Computed values

| compound | space group | system | theory | remark | result |
|---|---|---|---|---|---|
| Al3B3Sb4As2 | #156 | - | r2SCAN+SOC | - | average volume per atom 22 A^3/atom |
| B1 YN | - | (110) biaxial strain, ε = +0.8% | DFT (r2SCAN) | without LO-TO splitting | highest optical phonon frequency at Γ 205 cm^-1 |